First-principles data

Formula; Case; Theory; Remark; E_ads before reaction (negative = bound) [eV]; ΔE_rxn (separated reactants → separated products) [eV]; ΔE_rxn from separated reactants to products still adsorbed on the surface [eV]; E_des of the gas-phase product [eV]
H-terminated Si(111) (one H per surface Si atom); reaction Si-H* + SiCl4 → Si-SiCl3* + HCl (ligand exchange on a hydrogen-ended surface), computational cell spanning 1.15 nm^2; HSE06-D3(BJ)//r2SCAN+rVV10 with a ωB97M-V cluster correction; not checked against measurements; -0.38; 0.43; 0.22; 0.21